Calculated properties

A (110)-oriented surface of Cs3H2F in No. 139 (9.2 Å film) was studied in DFT (PBEsol), where its specific surface energy equals 0.1 J/m².

The (100) surface of Ca2Mg5Y in I4/mmm (5.3 Å film) was studied in r2SCAN meta-GGA, where its specific surface energy equals 0.7 J/m².

A (110)-oriented surface of Zr4PtCu in No. 123 (4.6 Å film) was studied in DFT (PBEsol), where its specific surface energy equals 1.8 J/m².

A (110)-oriented surface of PdTl2F6 in No. 225 (6.0 Å film) was studied in HSE03 (remark: doubtful: it includes the strain energy of another functional's geometry), where its specific surface energy equals 0.1 J/m².

A (100)-oriented surface of MgTiO3 in No. 2 (10.0 Å film) was studied in WC (remark: doubtful: it includes the strain energy of another functional's geometry), where its specific surface energy equals 0.8 J/m².

Within DFT (PBEsol), a (001)-oriented surface of NiGaO3 in No. 148 (8.8 Å film) is found to have a specific surface energy of 0.9 J/m².

Within HSE06 hybrid DFT, a (101)-oriented surface of CeCoGeH in No. 129 (10.4 Å film) (remark: doubtful: it includes the strain energy of another functional's geometry) is found to have a specific surface energy of 1.5 J/m².

Experimentally, V (bcc, Im-3m) has a mean surface energy of 2.5 J/m². The (001) surface of V in Fd-3m (6.3 Å film) was studied in r2SCAN meta-GGA, where its specific surface energy equals 2.8 J/m².

A (10-10)-oriented surface of MgScPt in No. 189 (6.1 Å film) was studied in r2SCAN+SOC (remark: doubtful: it includes the strain energy of another functional's geometry), where its specific surface energy equals 1.4 J/m².

Within PET-OMAD-S (machine-learned potential), a (100)-oriented surface of Mg2Zn2Al in No. 127 (16.5 Å film) is found to have a specific surface energy of 1.0 J/m².

Within DFT (PBEsol), a (010)-oriented surface of MoIr2 in No. 63 (14.3 Å film) is found to have a specific surface energy of 3.6 J/m².

Within r2SCAN meta-GGA, a (11-20)-oriented surface of WTiSi2C4 in No. 156 (6.3 Å film) is found to have a specific surface energy of 2.2 J/m².